| formula | system | functional | remark | E(-2/-3) − E_V in terms of the 4H-SiC valence band edge [eV] |
|---|---|---|---|---|
| lanthanum in place of silicon close to where SiO2 meets the polar surfaces of the 4H polytype of SiC | 0.9 Å into the 4H-SiC from interface 2, the C face, (000-1), of 4H-SiC against SiO2, at a site bonded to 4 C | TASK | one site in one model; one charge is only metastable; includes a wider rearrangement of the stack; not converged with the cell's size; its depth differs with its charge | -0.33 |